First-principles data

We ran r2SCAN+rVV10 on Ac2GeBr2 [R-3m] and found that its average Ac Bader charge is 1.85 e, its average Ge Bader charge is -2.12 e and its average Br Bader charge is -0.79 e.
We ran r2SCAN+rVV10 on La6CoBr10 [P-1] and found that its hole mass 11° off [110] is 9.1 m_0, its hole mass 13° off [1−10] is 11 m_0 and its m* of holes at 13° from the normal to (001) is 20 m_0.
We ran r2SCAN meta-GGA on YZnGa6 [Cmmm] and found that its atomic volume is 19 Å^3/atom.
When WMo2S6 [P3m1] is calculated with r2SCAN+rVV10, the average volume of tungsten atoms by Bader partitioning is 12.7 Å^3, the average volume of molybdenum atoms by Bader partitioning is 12.4 Å^3 and the average volume of sulfur atoms by Bader partitioning is 21.7 Å^3.